Calculated properties

w-BN, +2.25% shear strain between [1-100] and [11-20] | DFT-LDA | lowest optical-branch frequency at the BZ center (negative for an imaginary mode) 476.8 cm^-1
WLu5YO12 (P1, triclinic) | r2SCAN meta-GGA | lowest optical-branch frequency at the BZ center (negative for an imaginary mode) 80.23 cm^-1 | one-third of the trace of the high-frequency dielectric tensor 4.358 | static refractive index n(0) averaged over directions 2.087
V2Pd3 (I4/mmm) | DFT (PBEsol) | lowest optical-branch frequency at the BZ center (negative for an imaginary mode) 97.21 cm^-1
FeSi2 (P4/mmm), +1% uniaxial strain along [001] | PET-OMat-S (machine-learned potential) | lowest optical-branch frequency at the BZ center (negative for an imaginary mode) 212.2 cm^-1
Mg2Hg2SSeTe2 (Cmm2), on the lattice of Cd2Hg2SSeTe2 | PET-OMAD-S (machine-learned potential) | lowest optical-branch frequency at the BZ center (negative for an imaginary mode) 18.50 cm^-1
Co6TiZr2Sc3 (Cmmm, orthorhombic) | DFT (PBEsol) | lowest optical-branch frequency at the BZ center (negative for an imaginary mode) 105.2 cm^-1
AlZn3Pd4 (I4/mmm, tetragonal) | HSE06 hybrid DFT | lowest optical-branch frequency at the BZ center (negative for an imaginary mode) 87.76 cm^-1
Bi2Sn2NaK (P4mm, tetragonal) | DFT (PBEsol) | lowest optical-branch frequency at the BZ center (negative for an imaginary mode) 34.84 cm^-1
hexagonal close-packed Lu, +1% biaxial strain in the (11-20) plane | PET-OMat-S (machine-learned potential) | lowest optical-branch frequency at the BZ center (negative for an imaginary mode) 64.78 cm^-1
PdZr2Sb3 (P-4m2, tetragonal) | PET-MAD-S 1.6 (machine-learned potential) | lowest optical-branch frequency at the BZ center (negative for an imaginary mode) 51.40 cm^-1
Zn2RhY3 (P4/mmm, tetragonal) | DFT (PBEsol) | lowest optical-branch frequency at the BZ center (negative for an imaginary mode) 68.00 cm^-1
Na2LiAsSe4 (I-4) | DFT (PBEsol) | lowest optical-branch frequency at the BZ center (negative for an imaginary mode) 24.95 cm^-1
Z phase (CrTaN), -0.5% biaxial strain in the (100) plane | HSE06 hybrid DFT | lowest optical-branch frequency at the BZ center (negative for an imaginary mode) 114.7 cm^-1
CoFe2Ge (P4/mmm, tetragonal) | HSE06 hybrid DFT | lowest optical-branch frequency at the BZ center (negative for an imaginary mode) 172.8 cm^-1
SrBaAsSbO6 (Cm, monoclinic) | DFT (PBEsol) | lowest optical-branch frequency at the BZ center (negative for an imaginary mode) 33.27 cm^-1 | one-third of the trace of the high-frequency dielectric tensor 6.658 | static refractive index n(0) averaged over directions 2.580
In3Al2AsSb4 (R3m), +1% biaxial strain in the (10-10) plane | DFT (PBEsol) | lowest optical-branch frequency at the BZ center (negative for an imaginary mode) 27.44 cm^-1
Cu4HgHf (F-43m, cubic) | WC | lowest optical-branch frequency at the BZ center (negative for an imaginary mode) 115.4 cm^-1
SnPbAs2 (I-42d, tetragonal) | DFT-LDA | lowest optical-branch frequency at the BZ center (negative for an imaginary mode) 33.43 cm^-1
GaSn2CuO4 (C2/m, monoclinic) | r2SCAN meta-GGA | lowest optical-branch frequency at the BZ center (negative for an imaginary mode) 82.62 cm^-1 | one-third of the trace of the high-frequency dielectric tensor 7.712 | static refractive index n(0) averaged over directions 2.777
SnAg2BeS4 (I-42m, tetragonal) | PET-OMAD-S (machine-learned potential) | lowest optical-branch frequency at the BZ center (negative for an imaginary mode) 57.96 cm^-1
SnCuAu2 (R3m, rhombohedral) | HISS | lowest optical-branch frequency at the BZ center (negative for an imaginary mode) 69.97 cm^-1
hexagonal Mn3Ge, -1.2% biaxial strain in the (11-20) plane | PET-OMat-S (machine-learned potential) | lowest optical-branch frequency at the BZ center (negative for an imaginary mode) 111.8 cm^-1
SC16 GaAs, +2% uniaxial strain along [001] | Tersoff (force field) | lowest optical-branch frequency at the BZ center (negative for an imaginary mode) 72.49 cm^-1
In4NAs2Bi (I-4, tetragonal) | DFT (PBEsol) | lowest optical-branch frequency at the BZ center (negative for an imaginary mode) 38.66 cm^-1